Computed values

Q: What does HSE06 give for a copper–magnesium defect pair (Cu_i–Mg_Si) in α-quartz SiO2 (space group P3221, #154) (charge +2, spin 3/2, about C1 symmetry, nucleus: Si with 4 O at 1.59 to 1.68 Å, 1.68 Å from the atom with the most spin) (remark: the isotropic part lacks core polarization)?
A: The principal ²⁹Si hyperfine value (smallest in size) is 10.6 MHz, the principal ²⁹Si hyperfine value (middle in size) is 11.2 MHz and the principal ²⁹Si hyperfine value (largest in size) is 11.7 MHz.

Task: estimate the CCSD(T) with measured sublimation enthalpies result for the reaction 2 WOCl4(g) + 3 H2(g) → W(s) + WO2Cl2(g) + 6 HCl(g).
Answer: reaction enthalpy at 298 K 0.73 eV

Task: estimate the PBEsol at r²SCAN's lattice result for a nitrogen–gallium defect pair (NO–GaAl) in corundum (Al2O3) (charge +4, C1 symmetry, local vibrational mode: the 2nd highest of 2, an asymmetric O-N-O stretch) (remark: its lab check passed, but had no case like this).
Answer: harmonic wavenumber 927 cm-1

Q: What does r²SCAN+rVV10 give for SiMe3(NHSiMe3) adsorbed on chlorinated rutile TiO2(110), with 2.6 terminal Cl and 2.6 bridging Cl per nm² (adsorbed without dissociation, 0.87/nm²)?
A: The shortest bond from adsorbate C to surface Ti is 2.81 Å, the largest change in Si-C bond length on adsorption is 0.035 Å and the largest change in Si-N bond length on adsorption is -0.013 Å.

Q: What does LAK with a full core hole on r²SCAN geometries give for an O atom (of a hydroxyl; neighbours Ga at 1.93 Å (which has 5 O), In at 2.25 Å (6 O); H at 0.971 Å; 0.97 Å from the defect) at interstitial H (charge +1; as a hydroxyl; nearest metals Ga at 2.3 Å, Ga at 2.6 Å, In at 2.7 Å, Zn at 3.2 Å and In at 3.2 Å) in amorphous In-Ga-Zn oxide (In:Ga:Zn = 4:1:1) (1 eV broadening, energy scale calibrated to ZnO's measured peak) (remark: not checked against measurements; a learned potential made the glass)?
A: The peak cross-section of the O K-edge absorption (1st of 2 peaks) is 1.75 Mb and the peak cross-section of the O K-edge absorption (2nd of 2 peaks) is 0.70 Mb.

Task: estimate the ωB97M-V//r²SCAN+rVV10 result for the reaction PH2* → PH* + H* (decomposition of an adsorbed fragment; the group's H moves to a surface C atom that is bonded to its site) at the two atoms of one dimer (C-PH2 and bare C) on otherwise H-passivated diamond(001)-2×1 (surface cell area 1.01 nm²) (remark: not checked against measurements).
Answer: reaction energy -1.09 eV

Q: What does PBEsol on HSE06 geometries give for Zn on Hf's site in HfZrO4 (space group Pc) (polar orthorhombic phase, Hf and Zr in alternate (001) planes, charge -1, spin 1/2, about C1 symmetry, nucleus: Hf with 7 O at 2.02 to 2.26 Å, 2.26 Å from the atom with the most spin) (remark: this charge is never the stable one; the isotropic part lacks core polarization)?
A: The isotropic ¹⁷⁷Hf hyperfine coupling a is -11.4 MHz and the axial ¹⁷⁷Hf hyperfine coupling b (A∥ = a + 2b) is -0.19 MHz.

Task: estimate the PBEsol ΔSCF on HSE06 geometries result for a C atom (bonded to 3 Si at 1.83 to 1.85 Å and 1 Al at 1.91 Å; bonded to the added Al; 4.0 Å into the 4H-SiC from the interface at the Si face (0001) of 4H-SiC) at Al on Si's site with added H (charge 0; 1.5 Å into the 4H-SiC from the interface at the Si face (0001) of 4H-SiC) in a stack of nitrided SiO2 on the 4H-SiC{0001} faces (remark: atoms' shifts narrowly missed their lab check; one small model of the interface).
Answer: core-level C 1s binding-energy shift (relative to the same atom without the defect) -0.48 eV, initial-state part of the C 1s shift (relative to the same atom without the defect) -0.49 eV and final-state (screening) part of the C 1s shift (relative to the same atom without the defect) 0.01 eV